First-principles data

crystal  system  theory  remark  result
amorphous phase of InGaZnO4 (270 K/ps quench)  O atom (bonded to 2 In, 1 Ga and 1 Zn at 1.90 to 2.23 Å), melt-quench model no. 1, without defects  r2SCAN  such values missed their lab check; a learned potential made the glass  ¹⁷O quadrupolar coupling constant C_Q 2.23 MHz; electric-field-gradient (EFG) asymmetry η 0.76
amorphous 5:1:6 indium-gallium-zinc oxide  O atom (bonded to 2 In and 2 Zn; 3.75 Å from the defect) at an O vacancy holding one H (charge -1; as H on metal; the missing O was bonded to 2 In and 2 Zn; nearest metals In at 1.6 Å, In at 1.9 Å, In at 2.5 Å, Zn at 2.5 Å and Zn at 2.8 Å)  LAK on r2SCAN geometries  such values missed their lab check; a learned potential made the glass; it may ionize in a larger cell; metals trap two of the electrons, and in HSE06 such forms are almost never as stable as charge +1; includes a lasting rearrangement of the glass  ¹⁷O quadrupolar coupling constant C_Q 2.80 MHz